Computed values

r2SCAN gives Sr18Ni9O35 (Immm) a calculated density of 5.53 g/cm3, an energy relative to the most stable decomposition products of 42 meV per atom, a cohesion energy of 5.02 eV atom⁻¹ and a N(EF) of 0.26 per eV per atom.

r2SCAN gives a (110) slab of spinel CuIn5S8 a surface energy of 0.46 J/m^2.

r2SCAN gives Ta2Ir3Zn2 (I4/mmm) a volume of 14.9 A^3/atom.

r2SCAN gives Rb4Sr2Ta3NbO14 (Amm2) a ΔHf of -2.95 eV atom⁻¹.

r2SCAN predicts that Fe6AlGe (P4/mmm) has a calculated density of 7.44 g/cm3, an energy relative to the most stable decomposition products of 5 meV per atom, a cohesion energy of 4.56 eV atom⁻¹ and a N(EF) of 0.43 per eV per atom.

r2SCAN+rVV10 gives La4Ir9B2 (P-3m1) a ΔHf of -0.74 eV atom⁻¹.

r2SCAN gives Co5Ru3Al2 (P4/mmm) a calculated density of 8.83 g/cm3, a cohesion energy of 5.21 eV atom⁻¹ and a N(EF) of 0.501 per eV per atom.

r2SCAN predicts that Sr3Mg2RuO3 (P4/nmm) has a shear elastic modulus of 51 GPa and a Young's modulus (Y) of 130 GPa.